Computed values

beta-cristobalite silica (Fd-3m) by MS2 => calculated band gap 5.76 eV [experimental value: SiO2 (amorphous, fused silica): band gap 9.0 eV (298 K)]
Mg2Pt3O8 (R-3m), +1% biaxial strain in the (10-10) plane by DFT-PBEsol => calculated band gap 1.69 eV
GaGe2SbS5, two-dimensional crystal by DFT-HSE06 => calculated band gap 1.00 eV
hexagonal Na3Sb (P63/mmc) by DFT (LDA) => calculated band gap 0.51 eV [experimental value: band gap 1.1 eV (hexagonal, Na3As type, n-type)]